DFT results

crystal, system, method, remark, min. Si-Ni bond distance [Å], maximum Si–Ni bond length [Å], r(Si-Si) [Å], distance from surface Si to the bonded N atom of the adsorbate [Å]
pristine NiSi(010) in the Pnma setting with b as the smallest lattice parameter, "surface Si atom (bonded to 4 Ni and Si, and to N of the adsorbate; level with the adsorbate-free surface's top heavy atom) beside reacted trisilylamine (split into H7NSi3 (on Ni and Si), H (on Si) and H (on Ni)), surface coverage 0.89 nm⁻²", r2SCAN+rVV10, "the thin slab distorts; the surface is metastable, as it has a lower form; other products may be lower", 2.26, 2.38, 2.49, 1.88